DFT results

With r2SCAN meta-GGA, we obtain for monoclinic Au9RhY5 in Cm a density of 12.47 g/cm³, an energy above competing phases of 37 meV/atom, a cohesive energy of 4.66 eV/atom and a states at Fermi level of 0.36 per eV per atom. Calculations on monoclinic Ti4La2O11 in P2_1 with HSE06, on the structure from r2SCAN yield an electronic permittivity in HSE06 of 5.51. Calculations on rhombohedral Ga3Cu3Mo in R3 with r2SCAN meta-GGA yield a formation energy of 0.12 eV/atom. Calculations on monoclinic InCs3Sb2 in C2/m with HSE06 hybrid DFT yield a computed band gap of 1.36 eV. With Boltzmann equation in r2SCAN+U, with Tl's mass set to 39, we obtain for orthorhombic VTiTlO5 in Pna2_1 (temperature: 300, mass of: Tl, mass: 39.0) a mean lattice thermal conductivity at 300 K by the Boltzmann equation in r2SCAN+U, with one element's mass changed of 0.99 W/(m K), a lattice thermal conductivity in its best direction at 300 K by the Boltzmann equation in r2SCAN+U, with one element's mass changed of 1.06 W/(m K), a lattice thermal conductivity in its worst direction at 300 K by the Boltzmann equation in r2SCAN+U, with one element's mass changed of 0.92 W/(m K), a ratio of the best direction's lattice thermal conductivity to the worst's at 300 K by the Boltzmann equation in r2SCAN+U, with one element's mass changed of 1.15, a mean lattice thermal conductivity with one isotope of each element at 300 K by the Boltzmann equation in r2SCAN+U, with one element's mass changed of 1.00 W/(m K) and a mean width of the phonons, as a share of their frequency, at 300 K by the Boltzmann equation in r2SCAN+U, with one element's mass changed of 5.40 %. With r2SCAN+rVV10, we obtain for monoclinic Pr2K4Se3S4 in P2 a bulk modulus of 34 GPa. With HSE06 hybrid DFT, we obtain for monoclinic Be2CaSb2 in C2/m a computed least direct gap of 1.57 eV and a density of 4.56 g/cm³. Calculations on orthorhombic ordered Ta0.25Nb0.75C in Cmmm (spin-orbit: if heavy) with Eliashberg theory (on r2SCAN's linear response, with PBEsol's spin-orbit correction) yield a coherence length without defects in r2SCAN, with any correction for spin-orbit coupling of 38 nm, a spread of the superconducting gap over the Fermi surface in r2SCAN, with any correction for spin-orbit coupling of 27 % and a product of λ and the phonons' mean square energy in r2SCAN, with any correction for spin-orbit coupling of 1295 meV².